Computed values

- silicon-I, gold in an interstitial position, q = +1, defect density 1×10²⁰ cm⁻³, RTA at 300 K, without phonon-carrier scattering: HSE06 (partly with r²SCAN force constants) + T-matrix and Boltzmann transport (remark: the same calculation in r2SCAN missed its lab check on dopants that give free carriers; from a small supercell, whose images affect the defect strongly; rough, as an atom is too loosely held to be harmonic) phonon frequency at 50% cumulative lattice thermal conductivity 3.2 THz, cutoff phonon mean free path for 50% accumulation of κ_lat 69 nm
- 4H-silicon carbide, boron in an interstitial position, 4H structure, charge state +1, defect density 1e20 cm^-3, 300 K, BTE-RTA, electron-phonon scattering not included: PBEsol (partly with r²SCAN force constants) + T-matrix and Boltzmann transport (remark: the same calculation in r2SCAN missed its lab check on dopants that give free carriers; the defect's scattering is probably a little low; from a small supercell, whose images affect the defect strongly) phonon frequency at 50% cumulative lattice thermal conductivity 3.7 THz, cutoff phonon mean free path for 50% accumulation of κ_lat 1100 nm
- c-boron arsenide, substitutional sulfur impurity at the arsenic site, q = +1, defect density 1×10²⁰ cm⁻³, RTA at 300 K, without phonon-carrier scattering: r²SCAN + T-matrix and Boltzmann transport (remark: this method missed its lab check on dopants that give free carriers) phonon frequency at 50% cumulative lattice thermal conductivity 3.9 THz, cutoff phonon mean free path for 50% accumulation of κ_lat 370 nm
- ZB indium(III) phosphide, substitutional antimony impurity at the indium site, q = +2, defect density 1×10²⁰ cm⁻³, RTA at 300 K, without phonon-carrier scattering: r²SCAN + T-matrix and Boltzmann transport (remark: this method missed its lab check on dopants that give free carriers; the defect's scattering is probably a little low) phonon frequency at 50% cumulative lattice thermal conductivity 1.3 THz, cutoff phonon mean free path for 50% accumulation of κ_lat 590 nm
- alpha-aluminum oxide, substitutional erbium impurity at the aluminum site, neutral defects, 1 × 10²⁰ cm⁻³, 300 K, RTA: r²SCAN + T-matrix and Boltzmann transport (remark: this method missed its lab check; may not be converged in the phonon mesh) phonon frequency at 50% cumulative lattice thermal conductivity 5.6 THz, cutoff phonon mean free path for 50% accumulation of κ_lat 27 nm
- wurtzite AlN (space group P63mc), S on N's site, charge +1, no free-carrier scattering, 1e20 defects/cm³, 300 K, relaxation-time approximation: HSE06 (partly with r²SCAN force constants) + T-matrix and Boltzmann transport (remark: the same calculation in r2SCAN missed its lab check on dopants that give free carriers; the defect's scattering is probably a little low) phonon frequency at 50% cumulative lattice thermal conductivity 3.4 THz, cutoff phonon mean free path for 50% accumulation of κ_lat 610 nm
- alpha-germanium, gold in an interstitial position, q = +1, defect density 1×10²⁰ cm⁻³, RTA at 300 K, without phonon-carrier scattering: r²SCAN + T-matrix and Boltzmann transport (remark: this method missed its lab check on dopants that give free carriers; rough, as an atom is too loosely held to be harmonic) phonon frequency at 50% cumulative lattice thermal conductivity 0.85 THz, cutoff phonon mean free path for 50% accumulation of κ_lat 620 nm
- C (space group Fd-3m), Si on C's site, neutral, 1e20 defects/cm³, 300 K, relaxation-time approximation: r²SCAN + T-matrix and Boltzmann transport (remark: this method missed its lab check) phonon frequency at 50% cumulative lattice thermal conductivity 7.0 THz, cutoff phonon mean free path for 50% accumulation of κ_lat 1300 nm
- rutile germania, substitutional carbon impurity at the oxygen site, neutral defects, 1 × 10²⁰ cm⁻³, 300 K, RTA: r²SCAN + T-matrix and Boltzmann transport (remark: this method missed its lab check; the change in the bonds probably reaches beyond the atoms calculated) phonon frequency at 50% cumulative lattice thermal conductivity 3.9 THz, cutoff phonon mean free path for 50% accumulation of κ_lat 68 nm
- ZnInGaO4 (space group R3m), Er on Zn's site, ordered model, charge +1, no free-carrier scattering, 1e20 defects/cm³, 300 K, relaxation-time approximation: HSE06 (partly with r²SCAN force constants) + T-matrix and Boltzmann transport (remark: the same calculation in r2SCAN missed its lab check on dopants that give free carriers; the defect's scattering is probably a little low; the real, disordered material conducts heat much less well) phonon frequency at 50% cumulative lattice thermal conductivity 1.3 THz, cutoff phonon mean free path for 50% accumulation of κ_lat 190 nm
- zincblende indium(III) arsenide (space group F-43m), substitutional gallium impurity at the indium site, neutral defects, 1 × 10²⁰ cm⁻³, 300 K, RTA: r²SCAN + T-matrix and Boltzmann transport (remark: this method missed its lab check; the host's gap nearly or wholly closes in this functional) phonon frequency at 50% cumulative lattice thermal conductivity 1.0 THz, cutoff phonon mean free path for 50% accumulation of κ_lat 400 nm
- zincblende gallium(III) arsenide, substitutional bromine impurity at the arsenic site, q = +2, defect density 1×10²⁰ cm⁻³, RTA at 300 K, without phonon-carrier scattering: r²SCAN + T-matrix and Boltzmann transport (remark: this method missed its lab check on dopants that give free carriers; the defect's scattering is probably a little low) phonon frequency at 50% cumulative lattice thermal conductivity 1.4 THz, cutoff phonon mean free path for 50% accumulation of κ_lat 220 nm
- c-indium(III) oxide, zinc in an interstitial position, q = +2, defect density 1×10²⁰ cm⁻³, RTA at 300 K, without phonon-carrier scattering: HSE06 (partly with r²SCAN force constants) + T-matrix and Boltzmann transport (remark: the same calculation in r2SCAN missed its lab check on dopants that give free carriers; the defect's scattering is probably a little low) phonon frequency at 50% cumulative lattice thermal conductivity 1.2 THz, cutoff phonon mean free path for 50% accumulation of κ_lat 170 nm
- B4 zinc(II) oxide, substitutional gallium impurity at the zinc site, q = +1, defect density 1×10²⁰ cm⁻³, RTA at 300 K, without phonon-carrier scattering: r²SCAN + T-matrix and Boltzmann transport (remark: this method missed its lab check on dopants that give free carriers; the defect's scattering is probably a little low) phonon frequency at 50% cumulative lattice thermal conductivity 2.2 THz, cutoff phonon mean free path for 50% accumulation of κ_lat 110 nm
- alpha-gallium(III) oxide, substitutional yttrium impurity at the gallium site, neutral defects, 1 × 10²⁰ cm⁻³, 300 K, RTA: HSE06 (partly with r²SCAN force constants) + T-matrix and Boltzmann transport (remark: the same calculation in r2SCAN missed its lab check) phonon frequency at 50% cumulative lattice thermal conductivity 2.5 THz, cutoff phonon mean free path for 50% accumulation of κ_lat 54 nm
- zincblende Ge0.5Si0.5, substitutional boron impurity at the germanium site, ordered model, q = -1, n_def = 1×10²⁰ cm⁻³, T = 300 K, BTE-RTA without phonon-carrier scattering: HSE06 (partly with r²SCAN force constants) + T-matrix and Boltzmann transport (remark: the same calculation in r2SCAN missed its lab check on dopants that give free carriers; the real, disordered material conducts heat much less well) phonon frequency at 50% cumulative lattice thermal conductivity 1.7 THz, cutoff phonon mean free path for 50% accumulation of κ_lat 910 nm